Ca2Co2SiN [No. 71], under biaxial strain of -1.5% in the (010) plane
functional: r2SCAN
unit cell dimension a: 3.675 Å
b lattice parameter: 6.062 Å
length of lattice vector c: 8.668 Å
mass density: 4.129 g/cc
⟨d_NN⟩: 2.070 Å
smallest first-neighbour distance of silicon: 2.239 Å

ordered In0.75Ga0.25Te0.25Se0.75 [No. 160]
functional: TM
harmonic mean of the directional hole effective masses: 0.261 m₀

RhCu5 [No. 38]
functional: LAK
remark: doubtful: it includes the strain energy of another functional's geometry
energy per atom referenced to the C2/m structure: 24.47 meV atom⁻¹

Rh3Zn2Sb [P-3m1]
functional: PBEsol+SOC
electronic density of states near the Fermi level (within about 0.2 eV): 0.576 states/eV per atom